First-principles data

We ran RPBE on a single Co adatom on Mo(110) with 0.25 ML Ta substituted into the top layer (remark: the same calculation in r2SCAN+rVV10 missed its lab check on metal adatoms; functionals disagree on its spin; the added element's arrangement is assumed) and found that its adatom adsorption energy, E_ads = E(slab+atom) − E(slab) − E(atom) is -3.997 eV.
We ran PBEsol on a single Co adatom on Cu(111) with Ga in a quarter of its top layer (remark: the same calculation in r2SCAN+rVV10 missed its lab check on metal adatoms; the added element's arrangement is assumed) and found that its adatom adsorption energy, E_ads = E(slab+atom) − E(slab) − E(atom) is -3.293 eV.
When a single Au adatom on Rh(111) under 1.5% of biaxial compression is calculated with RPBE (remark: the same calculation in r2SCAN+rVV10 missed its lab check on metal adatoms), the adatom adsorption energy, E_ads = E(slab+atom) − E(slab) − E(atom) is -2.415 eV.
When a single C adatom on Ag(100) is calculated with RPBE (remark: not checked against measurements), the adatom adsorption energy, E_ads = E(slab+atom) − E(slab) − E(atom) is -3.783 eV.